First-principles data

With LAK on r2SCAN geometries, we obtain for an O atom (bonded to 2 In, 1 Ga and 1 Zn; 2.74 Å from the defect) at an O vacancy holding one H (charge -1; as H on metal; the missing O was bonded to 2 Ga and 1 Zn; nearest metals Ga at 1.9 Å, Zn at 2.1 Å, Ga at 2.7 Å, Ga at 3.1 Å and Zn at 3.4 Å) in glassy InGaZnO₄ (remark: such values missed their lab check; a learned potential made the glass; it may ionize in a larger cell; metals trap two of the electrons, and in HSE06 such forms are almost never as stable as charge +1) a ¹⁷O quadrupolar coupling constant C_Q of -2.31 MHz.
Calculations on an O atom (bonded to 2 In and 1 Ga; 3.67 Å from the defect) at interstitial H (charge +1; as a hydroxyl; nearest metals In at 2.6 Å, In at 2.8 Å, In at 2.8 Å, In at 3.0 Å and Ga at 3.1 Å) in amorphous In-Ga-Zn oxide (In:Ga:Zn = 2:1:1) with LAK on r2SCAN geometries (remark: such values missed their lab check; a learned potential made the glass) yield a ¹⁷O quadrupolar coupling constant C_Q of 3.95 MHz.
With HSE06 on r2SCAN geometries, we obtain for an O atom (bonded to 3 In and 1 Zn; 2.79 Å from the defect) at an O vacancy (charge +2; the missing O was bonded to 4 In; nearest metals In at 2.3 Å, In at 2.4 Å, In at 2.5 Å, In at 2.6 Å and In at 3.6 Å) in In-Ga-Zn oxide (amorphous, 3:1:1 metal atomic ratio) (remark: such values missed their lab check; a learned potential made the glass; the sign means little, as η is near 1) a ¹⁷O quadrupolar coupling constant C_Q of -2.67 MHz.
Calculations on an O atom (bonded to 2 Ga and 2 Zn; 3.43 Å from the defect) at interstitial H (charge -1; as H on metal; nearest metals Ga at 1.6 Å, Zn at 1.7 Å, Ga at 2.5 Å, Ga at 3.0 Å and In at 3.0 Å) in amorphous In-Ga-Zn oxide (In:Ga:Zn = 2:3:1) with LAK on r2SCAN geometries (remark: such values missed their lab check; a learned potential made the glass; usually not the lowest form at this charge; includes a lasting rearrangement of the glass) yield a ¹⁷O quadrupolar coupling constant C_Q of -1.88 MHz.
Calculations on an O atom (bonded to 1 Ga and 3 Zn at 1.84 to 2.07 Å) in In-Ga-Zn oxide (amorphous, 1:3:6 metal atomic ratio) (no defects, quench #3) with LAK on r2SCAN geometries (remark: such values missed their lab check; a learned potential made the glass) yield a ¹⁷O quadrupolar coupling constant C_Q of -1.87 MHz.
Calculations on an O atom (bonded to 4 In at 2.09 to 2.28 Å) in amorphous In2O3 (defect-free, quenched sample 4) with r2SCAN with semicore states (remark: such values missed their lab check; a learned potential made the glass) yield a ¹⁷O quadrupolar coupling constant C_Q of -0.54 MHz.
Calculations on an O atom (bonded to 2 In and 3 Zn at 1.96 to 2.37 Å) in amorphous In-Ga-Zn oxide (In:Ga:Zn = 5:1:3) (defect-free, quenched sample 2) with r2SCAN with semicore states (remark: such values missed their lab check; a learned potential made the glass) yield a ¹⁷O quadrupolar coupling constant C_Q of 1.30 MHz.
With r²SCAN, we obtain for an O atom (bonded to 1 In and 2 Ga; 2.78 Å from the defect) at an O vacancy (charge 0; the missing O was bonded to 1 In, 2 Ga and 1 Zn; nearest metals Ga at 1.6 Å, In at 1.7 Å, Ga at 2.5 Å, Zn at 2.6 Å and In at 3.8 Å) in In-Ga-Zn oxide (amorphous, 1:2:1 metal atomic ratio) (remark: such values missed their lab check; a learned potential made the glass) a ¹⁷O quadrupolar coupling constant C_Q of 5.00 MHz and an asymmetry ηQ of the quadrupole coupling tensor of 0.59.
With r²SCAN, we obtain for an O atom (bonded to 3 In and 1 Ga; 3.35 Å from the defect) at interstitial H (charge +1; as a hydroxyl; nearest metals Ga at 2.4 Å, In at 2.7 Å, Ga at 3.0 Å, Ga at 3.0 Å and In at 3.1 Å) in amorphous oxide of In and Ga in the atomic ratio 1:1 (remark: such values missed their lab check; a learned potential made the glass) a ¹⁷O quadrupolar coupling constant C_Q of -2.73 MHz and an asymmetry ηQ of the quadrupole coupling tensor of 0.87.
With LAK on r2SCAN geometries, we obtain for an O atom (bonded to 3 Ga; 2.69 Å from the defect) at an O vacancy holding one H (charge +1; as H on metal; the missing O was bonded to 1 In and 3 Ga; nearest metals Ga at 1.6 Å, Ga at 2.3 Å, In at 2.4 Å, Ga at 2.5 Å and Ga at 3.1 Å) in amorphous In-Ga-Zn oxide (In:Ga:Zn = 1:3:2) (remark: such values missed their lab check; a learned potential made the glass) a ¹⁷O quadrupolar coupling constant C_Q of 5.81 MHz.
With r²SCAN, we obtain for an O atom (bonded to 3 In and 1 Zn; to 2 In and 1 Zn without the defect; 2.87 Å from the defect) at an O vacancy (charge +2; the missing O was bonded to 3 In and 1 Zn; nearest metals Zn at 1.9 Å, In at 2.1 Å, In at 2.4 Å, In at 2.9 Å and In at 3.3 Å) in amorphous oxide of In and Zn in the atomic ratio 2:1 (remark: such values missed their lab check; a learned potential made the glass; includes a lasting rearrangement of the glass; the sign means little, as η is near 1) a ¹⁷O quadrupolar coupling constant C_Q of -2.02 MHz and an asymmetry ηQ of the quadrupole coupling tensor of 0.99.
With r2SCAN with semicore states, we obtain for an O atom (bonded to 1 In and 2 Ga at 1.89 to 2.18 Å) in amorphous In-Ga-Zn oxide (In:Ga:Zn = 1:4:1) (defect-free, quenched sample 1) (remark: such values missed their lab check; a learned potential made the glass) a ¹⁷O quadrupolar coupling constant C_Q of 3.84 MHz.